Formula	Space group	Case	Functional	Result
Li2HgHfF8 (lithium mercury hafnium fluoride)	I-4	(110) surface plane	r2SCAN meta-GGA	surface energy 0.47 J/m²
tetraarsenic triselenide (As4Se3)	R-3m	-	r²SCAN+D4	volume 23.0 Å³ per atom